{"formula": "Ir3Ba2O8", "sg": "C2/m", "xc": "DFT (r2SCAN)", "formation energy [eV atom⁻¹]": -1.57}